Computed values

Within r²SCAN+rVV10, the etch step (*Ge)2(*GeCl)SiCl + Cl(g) → (*Ge)(*GeCl)SiCl2 + *Ge• (Cl• breaking the Si-Ge back bond, from the Si side; Ge in place of three of the site's Si neighbours) on Si(100)-(2×1), with one Cl on each dimer atom (1.18 nm² cell) (remark: not checked against measurements; its electronic state is in doubt; without the halogen atom's spin-orbit coupling) is found to have an energy of the product relative to the separated reactants of -1.60 eV. the gas-phase reaction HfPh(OMe)3 → Hf(OMe)3 + Ph was studied in a collision-limit estimate on ωB97M-V//PBE0-D3(BJ) (remark: not checked against measurements), where its upper-bound log10 k(p→∞) at 200 °C, with k in s⁻¹ equals -21.1, its upper-bound log10 k(p→∞) at 300 °C, with k in s⁻¹ equals -14.0 and its upper-bound log10 k(p→∞) at 400 °C, with k in s⁻¹ equals -9.0. An O atom (of a hydroxyl; neighbours Zn at 2.05 Å (which has 4 O), Zn at 2.13 Å (4 O), In at 2.29 Å (6 O); H at 0.967 Å; 0.97 Å from the defect) at interstitial H (charge -1; as a hydroxyl; nearest metals Zn at 2.5 Å, Zn at 2.6 Å, In at 2.8 Å, Ga at 3.0 Å and In at 3.2 Å) in amorphous mixed oxide of indium, gallium and zinc in the atomic proportions 2:1:3 was studied in LAK on r²SCAN geometries (remark: such values missed their lab check; a learned potential made the glass; it may ionize in a larger cell; metals trap two of the electrons, and in HSE06 such forms are almost never as stable as charge +1; includes a lasting rearrangement of the glass), where its C_Q(¹⁷O) equals -6.96 MHz and its ηQ equals 0.23. Within rev-vdW-DF2, the reaction Ni(iPr-amd)2* → Ni(CH3CH(CH2)NC(CH3)NCH(CH3)CH3)(iPr-amd)* + H* on Al/Ni-terminated NiAl(110) precovered with 0.6 iPr-amd per nm² (1.64 nm² cell, iPr-amd: N,N'-diisopropylacetamidinate) (remark: this method missed its lab check on clean surfaces' barriers; the layer rearranges into a higher form than its reference, and a lower one may exist) is found to have a reaction barrier measured from the adsorbed reactant of 0.98 eV. Within harmonic transition-state theory on RPBE//rev-vdW-DF2, the reaction AlH3(N(CH3)3)* → AlH3* + N(CH3)3* on Al/Rh-terminated RhAl(110) precovered with 3.0 CH2CHCH2 per nm² (simulation cell of 1.01 nm² in the surface plane) (remark: only an estimate, as no saddle converged; may be too fast, as any rise to the separated fragments isn't counted) is found to have a log10(kf/s⁻¹) at 200 °C of 12.2, a log10(kf/s⁻¹) at 300 °C of 12.4, a log10(kf/s⁻¹) at 400 °C of 12.7 and a log10 of the reactive uptake coefficient at 300 °C, excluding site blocking by the layer of 0.0. S on O's site next to a vacancy of O in beta-Ga2O3 (C2/m) (on the O site with 3 Ga neighbours at a mean 1.91 Å and the O site with 3 Ga neighbours at a mean 1.87 Å, net spin 1 μB at charge +1 and 0 μB at charge 0, in a metastable form at charge +1) was studied in DD-r²SCAN (remark: one charge is never the lowest (negative U)), where its mass-weighted lattice relaxation ΔQ between the +1 and 0 charge states equals 3.64 amu^½ Å and its largest atomic displacement between the +1 and 0 charge states equals 0.29 angstrom. a shorted capacitor of polar (Pca21) HfO2 (001) between Ti-ended TiN(111) electrodes (8 cation planes thick, rock-salt TiN strained to fit the film, abrupt single-domain model, polarization counted from cubic fluorite, with 1/2 O removed for each outermost cation at its top interface, at the top electrode) was studied in r²SCAN+rVV10 (remark: this method missed its lab check; electrons in the film probably pin an interface's barrier; includes any change in the interface's bonding), where its change in electron Schottky barrier height on polarization reversal (P away from minus toward the electrode) equals 0.90 eV. Within HSE, O vacancy with added N near the amorphous Al2O3/amorphous InGaZnO4 interface (d_int = 2.4 Å (in a-InGaZnO4, from interface #1)) (remark: one site in one model; a nearby site is lower; a lower state of another sort isn't counted; a lower structure may be missing; includes a wider rearrangement of the stack; not checked against measurements) is found to have a ΔE_pass relative to N2 molecules, EF at mid-gap of a-InGaZnO4 (negative = exothermic) of -1.26 eV and a reaction energy for passivating the defect with NH3 and liberating 3/2 H2, Fermi level at the middle of the amorphous InGaZnO4 band gap (exothermic negative) of -0.15 eV. A substitutional Gd impurity at the Hf site in tetragonal HfO2 (P42/nmc, tetragonal) was studied in r²SCAN with HSE06 band edges (remark: the host's gap may be too narrow; the carriers probably lie mostly on the host's atoms; set by a bond between the host's own atoms, which hardly bind the guest; this method missed its lab check; 4f levels left out), where its (1+/1−) charge transition level above the VBM equals 1.33 eV and its (1+/1−) charge transition level below the CBM equals 5.03 eV. Sn on Se's site in zinc-blende ZnSe (F-43m) (neutral, 2 unpaired electrons) was studied in r²SCAN (remark: rough, as its electronic state depends on the k-points; rough, as a distortion around the defect is nearly unstable), where its k_stretch(Sn–Zn) for the nearest Zn equals 5.6 eV/Å², its bond-stretching force constant between tin and each of its 2nd to 3rd closest zinc atoms equals 2.7 eV/Å² and its Sn–Zn stretching force constant for the 4th nearest Zn atom equals 3.0 eV/Å². Ba on Ga's site in Ga3AlP4 (P-43m) (an ordered alloy) was studied in r²SCAN with HSE06 band edges (remark: this method missed its lab check on levels), where its 0–0 transition energy for electron capture starting from charge state 0 equals 1.20 eV, its relaxation energy for electron capture in charge state 0 equals 0.27 eV, its average phonon energy for electron capture in charge state 0 equals 22 meV, its configuration-coordinate crossing-point barrier for electron capture by the 0 charge state equals 0.78 eV and its PL band width W(300 K) for electron capture by the 0 state equals 0.29 eV. A substitutional Bi impurity at the Zn site in ZnO (charge +2, spin 1/2, about C3v symmetry, nucleus: O with 3 Zn at 2.06 to 2.07 Å and 1 Bi at 2.11 Å, 3.38 Å from the atom with the most spin) was studied in r²SCAN on HSE06 geometries (remark: in a test radical the isotropic part was over 25% off the all-electron value), where its a_iso(¹⁷O) equals -59.4 MHz and its anisotropic ¹⁷O hyperfine coupling constant b (A∥ = a + 2b) equals -25.4 MHz. Within r²SCAN, a Ga atom (bonded to 4 O; 2.96 Å from the defect) at interstitial H (charge -1; as H on metal; nearest metals In at 1.8 Å, Ga at 2.9 Å, Ga at 3.0 Å, Ga at 3.2 Å and Ga at 3.3 Å) in amorphous In-Ga oxide (In:Ga = 1:1) (remark: such values missed their lab check; a learned potential made the glass; usually not the lowest form at this charge) is found to have a C_Q (e²qQ/h) of ⁷¹Ga of 17.2 MHz and a ηQ of 0.61. Within r²SCAN+rVV10, a surface O atom (bonded to 2 H and Zr; donating an H bond to Se; 1.0 Å above the adsorbate-free surface's top heavy atom) beside reacted H2Se (split into HSe (on Zr) and H (on O)) on hydroxylated monoclinic ZrO2(-111), with 4.5 bridging OH per nm² (coverage 0.75 per nm²) (remark: other products may be lower) is found to have a d_min(O–H) of 0.97 angstrom, a longest O-H bond distance of 0.99 angstrom, a d_O-Zr of 2.32 angstrom and a H···Se distance of the donated hydrogen bond of 2.27 angstrom. Within r²SCAN, an O atom (neighbours Ga at 1.94 Å (which has 3 O), Zn at 1.95 Å (4 O), In at 2.04 Å (5 O); 2.61 Å from the defect) at an O vacancy with one H 2.1 Å away (charge -1; as H on metal; the missing O was bonded to 2 Ga and 1 Zn; the metals nearest to the vacant site are Ga at 1.4 Å, Ga at 1.4 Å, Zn at 1.9 Å, Ga at 3.8 Å and In at 3.8 Å) in low-density amorphous structure of InGaZnO4 at 5.24 grams per cubic centimetre (remark: such values missed their lab check; a learned potential made the glass; metals trap two of the electrons, and in HSE06 such forms are almost never as stable as charge +1) is found to have a C_Q(¹⁷O) of 5.34 MHz and a ηQ of 0.54. The ligand transfer F* + Al(CH3)3 → CH3* + AlF(CH3)2, which hands CH3 to a top Hf atom (originally bonded to 6 F; already with 1 CH3 in place of as many F) on (100)-oriented HfF4 surface (lateral cell area of 1.52 nm²) was studied in rev-vdW-DF2//r²SCAN+rVV10 (remark: not checked against measurements), where its most strongly bound state energy found, relative to the isolated reactants equals -1.07 eV.